First-principles data

- orthorhombic CS$_2$ (space group Cmce): rVV10 V/N 24.8 Å^3/atom